## Cu2Ge (P-62m)
r2SCAN results
resistivity at 300 K: 16.6 μΩ cm

## orthorhombic WCuAl (Imma, #74), in the TaCuAl lattice
PBEsol results
resistivity at 300 K: 43.9 μΩ cm

## tetragonal Ti$_3$WRu$_2$ (P4/mmm, #123)
r2SCAN results
resistivity at 300 K: 11.2 μΩ cm

## tetragonal Au$_5$Al (P4/mmm, #123), in the Pt$_5$Al lattice
r2SCAN results
resistivity at 300 K: 4.5 μΩ cm

## tetragonal ZrRu$_4$Al$_3$ (P4/mmm, #123)
PBEsol results
resistivity at 300 K: 14.7 μΩ cm

## tetragonal Y$_3$RhZn$_2$ (P4/mmm, #123)
PBEsol results
resistivity at 300 K: 33.5 μΩ cm

## tetragonal WTi$_3$C$_4$ (I4/mmm, #139)
PBEsol results
resistivity at 300 K: 20.7 μΩ cm

## orthorhombic LaZn$_4$In (Cmmm, #65), in the LaCu$_4$In lattice
PBEsol results
resistivity at 300 K: 15.3 μΩ cm